Calculated properties

According to PBE0-D3(BJ)//ωB97X-D3(BJ), the gas-phase dissociation SiEt(OMe)2 → SiEt(OMe) + OCH3 (remark: not checked against measurements) has a bond strength (BDE, 0 K) of 3.31 eV. According to RPBE//rev-vdW-DF2, the reaction 1/2 [IrCl3]2(g) + 3/14 Si3H8(g) → Ir(s) + 9/14 SiHCl3(g) + 15/14 HCl(g) (remark: this method missed its lab check, putting depositions too far uphill) has a reaction energy without zero-point or thermal corrections of -3.24 eV, a Gibbs free energy of reaction at 200 °C and 1 bar partial pressure of each gas of -3.82 eV, a Gibbs free energy of reaction at 300 °C and 1 bar partial pressure of each gas of -3.93 eV and a Gibbs free energy of reaction at 400 °C and 1 bar partial pressure of each gas of -4.05 eV. According to optB88-vdW//rev-vdW-DF2, the reaction WO2Cl2* + H* → WO2Cl* + HCl* on W(110) (remark: this method puts whole depositions too far uphill; a pose with a barely broken bond is lower) has a surface reaction energy ΔE, each adsorbate in its own cell of 1.71 eV. At the r2SCAN level, an O atom (bonded to 1 In, 1 Ga and 1 Zn at 1.82 to 2.13 Å) (the higher in coupling of 2 such) in amorphous InGaZnO4 of low density (4.75 g/cm³) (defect-free, quenched sample 2) (remark: such values missed their lab check; a learned potential made the glass) shows a ¹⁷O C_Q of 5.40 MHz and an EFG asymmetry parameter η of 0.47. At the PBE0-D3(BJ)//ωB97X-D3(BJ) level, an intermediate in the gas-phase formation of MoHF5 and AlH2F from MoF6 and AlH3 via ligand exchange (singlet, with both the old and the new bonds) (remark: not checked against measurements) shows an enthalpy minus the summed enthalpies of the isolated reactants, all at 298 K of -102.8 kJ mol⁻¹. At the r²SCAN on HSE06 geometries level, Ni on the Si site in 4H-SiC (4H polytype, charge -2, spin 1, on the hexagonal site of Si, about C3v symmetry, nucleus: Si with 4 C at 1.83 to 1.91 Å, 3.06 Å from the atom with the most spin, mean of 6 alike) shows a N↑ − N↓ in the atom's Voronoi cell of 0.013 electrons. According to PBE0-D3(BJ), the gas-phase reaction [Ba(NEtMe)2]2 → 2 Ba(NEtMe)2 (remark: not checked against measurements) has a ΔH_298K of dissociation of 201.7 kJ mol⁻¹ and an entropy of reaction at 298 K and 1 bar of 214 J/(mol K). According to HSE06, B on the Si site in orthorhombic N2 O1 Si2 in Cmc2_1, orthorhombic (charge +1, spin 1, about C1 symmetry, nucleus: N with 1 B at 1.65 Å and 2 Si at 1.80 to 1.82 Å, 2.66 Å from the atom with the most spin) has an isotropic part of the nitrogen-14 hyperfine tensor of 14.3 MHz, a ¹⁴N anisotropic hyperfine constant b (A∥ = a + 2b) of 18.6 MHz, a ¹⁴N nuclear quadrupole coupling constant of 3.75 MHz, an EFG asymmetry parameter η of 0.11, a N↑ − N↓ in the atom's Voronoi cell of 0.777 electrons and a s-projected spin magnetization within the atom's PAW sphere of 0.020 electrons. According to transition-state theory on optB88-vdW//r²SCAN+rVV10, the reaction Mo(CO)6 → Mo(CO)5* + CO on dried amorphous SiO2, with strained, exposed Si and 1.4 free OH per nm² (1.45 nm² cell, gas at 10 Pa) (remark: r2SCAN+rVV10 missed its lab check on sticking probabilities; one patch of a glass that a learned potential made; the slab has a lower form) has an Arrhenius parameter Ea for the rate constant from the adsorbed state at 250 °C of 1.23 eV, a log10 of the forward rate constant from the adsorbed state (s⁻¹) at 250 °C of 1.5, a log10 of the reverse rate constant in s⁻¹ at 250 °C of 8.6 and a log10 γ (γ = reaction probability per collision) at 250 °C of -8.7. According to ωB97M-V//ωB97X-D3(BJ), bond cleavage in isolated HfS⁻ to give Hf + S⁻ (remark: not checked against measurements; includes a large, rough spin-orbit shift; an atom's spin-orbit lowering may be too small) has a ΔE_diss(0 K) of 4.89 eV. At the ωB97X-D3(BJ) level, gaseous Ir(iPr-amd)⁻ (doublet, rearranged, anion of: (N,N'-diisopropylacetamidinato)iridium) (remark: a ground state's spin is unsure) shows a zero point energy (ZPE) of 6.634 eV. At the optB88-vdW//r²SCAN+rVV10 level, the reaction C6H9* + H2 → hexyne + H* at a full inhibitor layer of 3-hexyne (bound by hexyne → C6H9* + ½ H2; 2.7 per nm²) on clean Cu(111) (1.48 nm² cell) (remark: r2SCAN+rVV10 missed its lab check on layers' densities and losses) shows a reaction energy to the adsorbed products, relative to the separated reactants of -1.02 eV, an E(separated products) − E(separated reactants) of 0.27 eV and a by-product desorption energy of 1.30 eV. At the r²SCAN-D4//ωB97X-D3(BJ) level, the gas-phase dissociative ionization e⁻ + Nb(NtBu)(OH)2 → Nb(OH)2⁺ + NtBu + 2 e⁻ (remark: not checked against measurements) shows a thermodynamic energy threshold E_thr at 0 K of 12.41 eV. According to r²SCAN+rVV10, wurtzite AlN with Be on 12.5% of the cation sites and Ti on 12.5% of the cation sites (stress-free, one quasi-random Al36Be6Ti6N48 cell) has a density of 3.348 g cm⁻³, an effective polar phonon frequency normal to the c axis of 633 cm⁻¹ and an effective IR-active phonon frequency for E ∥ c of 530 cm⁻¹. According to HISS, interstitial Ta in monoclinic HfO2 in P21/c (net spin 0 μB at charge +3 and 1 μB at charge +2) (remark: the spin is unsure; a lower electronic state was found; the host also self-traps holes; such barriers missed their lab check, and real ones can be far lower) has a Marcus hole-capture barrier, q = +2 of 2.21 eV. According to r²SCAN+rVV10//rev-vdW-DF2, an adlayer of N(CH3)2 on Mo(111) (1.2 nm² cell) has a mean energy of formation per adspecies at a surface density of 0.8 nm⁻², relative to CH4(g), NH3(g) and H2(g) of 0.58 eV, a mean energy of formation per adspecies at a surface density of 1.7 nm⁻², relative to CH4(g), NH3(g) and H2(g) of 0.56 eV, a mean energy of formation per adspecies at a surface density of 2.5 nm⁻², relative to CH4(g), NH3(g) and H2(g) of 0.55 eV, a mean energy of formation per adspecies at a surface density of 3.3 nm⁻², relative to CH4(g), NH3(g) and H2(g) of 0.63 eV, a mean energy of formation per adspecies at a surface density of 4.2 nm⁻², relative to CH4(g), NH3(g) and H2(g) of 0.74 eV and a mean energy of formation per adspecies at a surface density of 5.0 nm⁻², relative to CH4(g), NH3(g) and H2(g) of 0.85 eV.